According to B2GP-PLYP-D3(BJ)//ωB97X-D3(BJ), the gas-phase EI fragmentation pathway InCl₂(NC₄H₈) + e⁻ → InCl(NC₄H₈) + Cl⁺ + 2e⁻ (ligand: pyrrolidino) (remark: not checked against measurements) has a 0 K thermochemical threshold energy of 16.45 eV. According to LAK on r2SCAN geometries, GaAs (F-43m) with C on 3.12% of the As sites (6.9×10²⁰ cm⁻³) (periodic array of neutral dopants, at the undoped r2SCAN lattice, no spin-orbit coupling) (remark: not checked against measurements) has a valence band maximum relative to the Fermi level of 0.208 eV and an energy difference between the conduction band edge and the Fermi level (E_c − E_F) of 1.414 eV. According to HSE06, an O atom (bonded to 1 Si at 1.69 Å and 2 Al at 1.83 to 1.90 Å; 1.0 Å into the amorphous Al2O3 from the interface) in a stack of Al₂O₃ on (001) silicon (remark: one small model of the interface) has an oxygen partial atomic charge (IAO scheme, ground state) of -0.87 e. At the ωB97M-V//PBE0-D3(BJ) level, the gas-phase reaction Ir(acac)(cod) → Ir(cod) + acac (acac: acetylacetonate, cod: 1,5-cyclooctadiene) (remark: not checked against measurements) shows an enthalpy change for the reaction at 298 K of 491.8 kJ mol⁻¹. According to ωB97M-V//ωB97X-D3(BJ), gaseous IrO2I (name: iododioxoiridium) (remark: not checked against measurements; spin-contaminated; probably a little low, as the bonds to iodine come out too short) has a VDE (anion) of 3.05 eV. According to r2SCAN on r2SCAN+rVV10 geometries, a surface Si atom (bonded to 2 Si and 3 Ti, and to 2 C of the adsorbate; 0.1 Å below the adsorbate-free surface's top heavy atom) beside intact adsorbed CoCp(CO)2 on bare C54-phase TiSi₂(001) (at a coverage of 0.64/nm²) (remark: the thin slab distorts; the surface is metastable, as it has a lower form; at best metastable, as a reacted form is lower; a bond of the surface opens) has a net Bader charge of the silicon atom in the ground state of 0.61 e and a Si Bader charge (core-hole state, incl. hole charge) of -0.25 e. According to scalar-relativistic ωB97M-V, the Kr + Ir system (two neutral atoms in free space) (head-on approach along the lowest potential curve found, at the stated c.m. energy) (remark: not checked against measurements; lacks spin-orbit coupling, which matters here) has a minimum interatomic separation R_min in a collision at 1 eV of 2.150 Å, a minimum interatomic separation R_min in a collision at 3 eV of 1.938 Å, a minimum interatomic separation R_min in a collision at 10 eV of 1.697 Å, a minimum interatomic separation R_min in a collision at 30 eV of 1.453 Å and a minimum interatomic separation R_min in a collision at 100 eV of 1.180 Å. According to transition-state theory on r2SCAN+rVV10, the reaction C3H7Cl2OSi* + H* → C3H8Cl2OSi at a full inhibitor layer of trichloro(propyl)silane (bound by Si(nPr)Cl3 + H* → SiC3H7Cl2* + HCl; 2.7 per nm²) on a-Al₂O₃ (7.2 OH/nm²) (1.11 nm² supercell) (remark: this method missed its lab check on layers' densities and losses; one patch of a glass that a learned potential made; the slab has a lower form) has a forward Arrhenius activation energy at 250 °C of 0.66 eV, a common logarithm of the preexponential factor (in s⁻¹) of the forward rate constant at 250 °C of 12.4, a log10[k₊ (s⁻¹)] for the forward reaction at 250 °C of 6.1, a lg(k_rev/s⁻¹), T = 250 °C of 12.8, a −k_B d ln k_des/d(1/T) of the gaseous product at 250 °C of 0.96 eV and a log10 of the prefactor of desorption of the gaseous product in s⁻¹ at 250 °C of 18.5. According to r2SCAN on r2SCAN+rVV10 geometries, the reaction Si-CH3 + H2 → Si-H + CH4 of one molecule with one Si-CH3 bond in organosilicate glass (SiCOH) with CH3/Si = 1/3 (Si₃₀C₁₀O₅₅H₃₀ model) (one bond chosen as representative, 1.83 Å long, coordination 3 O + 1 C at the attacked Si and 3 H + 1 Si at the leaving C, angles to the bond at that C 110°, 111°, 112°) (remark: the same calculation in r2SCAN+rVV10 missed its lab check on reaction energies; the glass is a bond-switching model) has a final-state energy relative to the free reactant molecule and pristine glass (by-product in the gas phase, negative if exoergic) of -0.15 eV. According to scalar-relativistic MP2, the Sc + Ti system (two neutral atoms in free space) (for the lowest-energy unrestricted determinant found) (remark: unlike r2SCAN's) has a number of unpaired electrons (n_α − n_β) at r = 1.2 Å of 1. According to LAK + Boltzmann transport with a constant mean free path, La2NiGa10 in I4/mmm (r2SCAN structure) (remark: the same calculation in r2SCAN missed its lab check; a component's sign depends on the scattering that is assumed; so anisotropic that a polycrystal's value can lie far from the mean) has a low-field ordinary Hall constant at 295 K for a field applied along the a direction (positive if hole-like) of 18.7 ×10⁻¹⁰ m³/C, a R_H (ordinary, B → 0, B ∥ c, T = 295 K, negative if electron-like) of -1.30 ×10⁻¹⁰ m³/C and a direction-averaged ordinary low-field Hall coefficient R_H at 295 K (negative for electrons) of 12.0 ×10⁻¹⁰ m³/C. According to r2SCAN, a regular O atom near the interface of HfO2/SiO2 on Si(001) (1.3 Å into the amorphous SiO2 from interface 4, the lower (001) face of Si against SiO2, total charge +1, reaction: H in a bond of the channel → H on the interface's O) (remark: one path at one site in one model; only H's modes are counted; not checked against measurements) has a forward-barrier shift from zero-point motion with hydrogen of -0.055 eV, a zero-point vibrational energy (ZPVE) correction to the forward barrier height, deuterium case of -0.039 eV, a ΔE_ZPE,rev (H) of -0.161 eV, a ΔZPE of the reverse barrier with deuterium of -0.114 eV, a zero-point energy contribution to ΔE of reaction, with hydrogen of 0.106 eV and a reaction-energy shift from zero-point motion for ²H of 0.075 eV. According to PBE0-D3(BJ)/SMD//B3LYP-D4, the aqueous cleavage of the Ti-N bond of Ti(NH2)3-NHTi(NH2)3 (a cluster model of a nitrogen-rich nitride of Ti) by HO2⁻ (keeping its O-O bond) (3 additional explicit water molecules, 1 M etchant, direct pathway without adduct formation) (remark: this method missed its lab check; the change with temperature is unreliable; the metal has fewer neighbors than in many solids, so may react far more easily than its film; the metal may hold too few waters; ωB97M-V's barriers on metals are below measured ones; forms with a further bridge, which can be much lower, were left out) has a per-bond log10 TST rate (rate in s⁻¹) for 1 M etchant at T = 80 °C of 8.3. According to LAK on r2SCAN geometries, an In atom (bonded to 6 O; 2.54 Å from the defect) (the higher in coupling of 2 such) at interstitial H (charge +1; as a hydroxyl; nearest metals Zn at 2.2 Å, In at 2.5 Å, In at 2.5 Å, Zn at 2.7 Å and In at 2.8 Å) in a-In-Zn-O (cation ratio In:Zn = 5:1) (remark: such values missed their lab check, which had only other elements; a learned potential made the glass) has a ¹¹⁵In NMR quadrupolar coupling parameter C_Q of 166 MHz. At the PBEsol ΔSCF on r2SCAN+rVV10 geometries level, a Ru atom (bonded to H and 10 C) of intact adsorbed Ru(EtCp)2 on Ir(111) (clean surface) (at a coverage of 0.98/nm²) (remark: its lab check passed, but had no case like this; partly dissociated, with a bond stretched by over 18%; its calibration, in a metal, may not carry over; at best metastable, as a reacted form is lower; less sure for a transition metal in a compound) shows a Ru 3d5/2 core-level binding energy (CLBE, Fermi-level reference, aligned to one measured peak) of 280.74 eV. At the r2SCAN ΔSCF on HSE06 geometries level, an Al atom (bonded to 3 O at 1.78 to 1.82 Å and 1 Al at 2.58 Å; 1.8 Å from the defect's centre; 1.9 Å into the amorphous Al2O3 from the interface at the Ga face (0001) of GaN) at an O vacancy (charge 0; 2.7 Å into the amorphous Al2O3 from the interface at the Ga face (0001) of GaN) in a stack of Al2O3 on GaN(0001) (remark: atoms' shifts narrowly missed their lab check; one small model of the interface; the glass has partly ordered; the frozen core made Al's shifts 12% off in test molecules) shows a ΔE_B(Al 2p) referenced to the average line position inside the a-Al₂O₃ layer without the defect of -1.54 eV. At the ωB97X-D3(BJ) level, the product complex of the gas-phase protolysis RuCp2 + HCOOH → Ru(HCOO)Cp + CpH (singlet) shows a Ru–C distance (bond broken in the reaction) of 2.18 Å, a Ru-C Mayer bond order (bond broken by the reaction) of 1.25, a H–O distance (bond broken in the reaction) of 4.67 Å, a H-O Mayer bond order (bond broken by the reaction) of 0.00, a distance between the Ru and O atoms that become bonded in the reaction of 2.17 Å and a Ru-O Mayer bond order (bond formed by the reaction) of 0.84. According to HSE06 on r2SCAN geometries, a Zn atom (bonded to 4 O; 3.52 Å from the defect) at interstitial H (charge -1; as H on metal; nearest metals In at 1.8 Å, In at 2.9 Å, Zn at 3.3 Å, In at 3.4 Å and Zn at 3.5 Å) in reduced-density amorphous InGaZnO₄ (ρ = 5.24 g cm⁻³) (remark: such values missed their lab check; a learned potential made the glass; usually not the lowest form at this charge) has a ⁶⁷Zn NQCC (C_Q) of 23.1 MHz. According to r2SCAN, the point defect Cr_{Nb} in ferroelectric lithium metaniobate has a Bader charge of the Cr atom in charge state +1 of 2.28 e, a Bader charge of the Cr atom in charge state 0 of 2.20 e, a Bader charge of the Cr atom in charge state -1 of 2.10 e and a Bader charge of the Cr atom in charge state -2 of 1.91 e. According to harmonic transition-state theory on RPBE//rev-vdW-DF2, the bond-breaking step that turns adsorbed CH₃CHCH into adsorbed CH₂CHCH plus hydrogen adatom on Al/Rh-terminated RhAl(110) has a log10 of the rate constant of the forward reaction in s⁻¹ at 200 °C of 0.6, a log10 of the rate constant of the forward reaction in s⁻¹ at 300 °C of 2.7, a log10 of the rate constant of the forward reaction in s⁻¹ at 400 °C of 4.1 and a log10 of the backward rate constant in site⁻¹ s⁻¹ at 300 °C and unit coverages of 6.0. According to transition-state theory with Eckart tunneling on PBE0-D3(BJ)//ωB97X-D3(BJ), the gas-phase protolysis Pt(MeCp)(CH3)3 + N2H4 → Pt(NH2NH)(CH3)3 + MeCpH (MeCpH: 1-methylcyclopentadiene) (remark: the same calculation in ωB97M-V missed its lab check on rates) has a log10 of the high-pressure-limit rate constant (cm³ molecule⁻¹ s⁻¹) at 100 °C of -29.2, a log10 of the high-pressure-limit rate constant (cm³ molecule⁻¹ s⁻¹) at 200 °C of -26.2, a log10 of the high-pressure-limit rate constant (cm³ molecule⁻¹ s⁻¹) at 300 °C of -24.3 and a log10 of the high-pressure-limit rate constant (cm³ molecule⁻¹ s⁻¹) at 400 °C of -22.9. At the PBE0-D3(BJ)//ωB97X-D3(BJ) level, the gas-phase ion-pair dissociation e⁻ + SnCl₂(NH₃) → SnCl(NH₃)⁺ + Cl⁻ + e⁻ (remark: not checked against measurements) shows a 0 K thermochemical threshold energy of 6.78 eV. At the r2SCAN level, an O atom (bonded to 1 In and 3 Zn; 3.50 Å from the defect) at an O vacancy (charge 0; the missing O was bonded to 4 Zn; nearest metals Zn at 1.7 Å, Zn at 1.8 Å, Zn at 2.0 Å, Zn at 2.1 Å and Zn at 2.8 Å) in a-In–Ga–Zn–O with cation ratio In:Ga:Zn = 1:1:4 (remark: not checked against measurements; a learned potential made the glass; with the core hole its sign may differ) shows an initial-state chemical shift of the O 1s binding energy from its mean in the defect-free film of 0.16 eV and an O 1s binding energy shift in the initial-state approximation, relative to the same atom without the defect of 0.05 eV. At the r2SCAN+rVV10 level, the etch step (*N)2SnF2 + HF(g) + H2O(g) → (*N)SnF3···*NH + H2O(g) (HF adding across the Sn-N back bond, with H2O as the proton's relay; once the site has reacted with 1 HF; Sn in place of the reacting Si atom; the site also has a dative bond to *NH2) on (0001) face of beta-Si₃N₄ carrying 6.0 NH₂ and 6.0 NH groups per square nanometer (1.50 nm² surface cell) shows a Sn-F distance at the transition state (a bond that the reaction forms) of 2.25 Å, a O-H distance at the transition state (a bond that the reaction forms) of 1.16 Å, a N-H distance at the transition state (a bond that the reaction forms) of 1.47 Å, a fluorine–hydrogen separation in the transition state for the bond that breaks of 1.18 Å, an oxygen–hydrogen separation in the transition state for the bond that breaks of 1.12 Å and a transition-state imaginary frequency ν‡ (lower limit) of 491 cm^-1. According to r2SCAN on r2SCAN+rVV10 geometries, a C atom (in CO; bonded to O, and to 3 Mo of the surface) of the adsorbed product of the step Ru(dmbd)(CO)3 → Ru(dmbd)(CO)2* + CO* (dmbd = 2,3-dimethylbutadiene) on bare Mo(110) (coverage 0.89 per nm²) (remark: the product may have lower forms) has a net Bader charge of the carbon atom in the ground state of 0.01 e, a C Bader charge (core-hole state, incl. hole charge) of -0.57 e and an adsorbate's uptake of Bader electrons in response to core ionisation (overstates the charge transfer) of 1.11. At the r2SCAN with half a core hole level, an O atom (neighbours Ga at 1.80 Å (which has 4 O), Ga at 1.87 Å (4 O), Ga at 1.91 Å (5 O)) in a-In–Ga–Zn–O with cation ratio In:Ga:Zn = 1:2:1 (quenched structure 1, no defects, broadening of 1 eV, energy axis shifted so the ZnO peak matches experiment) (remark: such values missed their lab check; a learned potential made the glass) shows an oxygen K-edge XAS onset (0.25 Mb cross-section threshold) of 533.45 eV, a center of gravity of the O K-edge absorption from 528 to 548 eV of 539.54 eV, a photon energy of the 1st of 2 absorption maxima at the oxygen K edge of 536.1 eV and an O K-edge absorption peak energy (2nd of 2 peaks) of 539.8 eV. At the rev-vdW-DF2 level, the reaction Al(N(CH3)2)2(EtCp)* → Al(N(CH3)2)(EtCp)* + N(CH3)2* on Al/Co-terminated CoAl(110) (remark: this method puts whole depositions too far uphill) shows a ΔE of reaction with adsorbates at infinite separation of 0.01 eV. At the HSE06 level, the point defect Cu_{Ga} in beta-gallium sesquioxide (charge 0, spin 1, on the Ga site with 6 O at a mean 2.00 Å, about Cs symmetry, nucleus: O with 2 Ga at 1.84 to 1.94 Å and 1 Cu at 1.97 Å, 1.97 Å from the atom with the most spin, mean of 2 alike) shows an oxygen-17 hyperfine interaction tensor eigenvalue closest to zero of -15.7 MHz, an oxygen-17 hyperfine interaction tensor eigenvalue with the middle absolute value of -15.9 MHz, a ¹⁷O A-tensor eigenvalue of largest magnitude of -61.3 MHz and a core contribution to the ¹⁷O Fermi contact term of 12.1 MHz. At the HSE06 ΔSCF on r2SCAN geometries level, an O atom (neighbours Zn at 1.98 Å (which has 4 O), Zn at 2.03 Å (5 O), In at 2.15 Å (6 O), In at 2.23 Å (5 O); 2.99 Å from the defect) at interstitial H (charge -1; as H on metal; nearest metals Zn at 1.8 Å, In at 1.8 Å, Zn at 3.0 Å, Ga at 3.0 Å and In at 3.0 Å) in a-In–Ga–Zn–O with cation ratio In:Ga:Zn = 2:1:2 (remark: not checked against measurements; a learned potential made the glass; usually not the lowest form at this charge; includes a lasting rearrangement of the glass; without the cell's charged background, about 0.2 eV higher per unit of positive charge) shows an O 1s XPS binding energy shift vs. the mean over O atoms in the defect-free film of -0.31 eV. At the LAK ΔSCF on r2SCAN geometries level, an O atom (neighbours Ga at 1.82 Å (which has 4 O), In at 2.13 Å (5 O), In at 2.15 Å (6 O)) in amorphous In-Ga oxide (In:Ga = 1:2) (defect-free, quenched sample 2) (remark: not checked against measurements; a learned potential made the glass) shows an O 1s XPS binding energy shift vs. the mean over O atoms in the defect-free film of -0.17 eV. According to transition-state theory on r2SCAN+rVV10, MoF6 adsorbed on a full inhibitor layer of bis(dimethylamino)dimethylsilane (bound by SiMe2(NMe2)2 → SiC4H12N* + C2H6N*; 1.3 per nm²), less one molecule per cell, on bare W(110) slab (1.48 nm² supercell) (remark: not checked against measurements; with estimated vibrations) has an Arrhenius E_a for molecular desorption at 400 °C of 3.84 eV, a log10(ν_des / s⁻¹) for desorption of the intact molecule at 400 °C of 16.6, a log10(k_des/s⁻¹) for molecular desorption at 250 °C of -20.4, a log10(k_des/s⁻¹) for molecular desorption at 400 °C of -12.2 and a log10(k_des/s⁻¹) for molecular desorption at 550 °C of -7.0. According to r2SCAN+rVV10, the etch step (*Si)GeCl3 + H2O(g) → *SiH + GeCl3(OH)(g) (H2O breaking the last Ge-Si back bond) on (111) surface of silicon with every outermost atom terminated by a single hydrogen atom (1.15 nm² surface cell) (remark: its k-points omit Γ, so the gap may be too wide) has a highest occupied level of the slab relative to the vacuum level before reaction of -5.73 eV, a pre-reaction lowest unoccupied energy level of the slab with respect to vacuum of -4.30 eV and a highest occupied energy level of the slab relative to vacuum after the reaction step and removal of any gaseous product of -5.05 eV.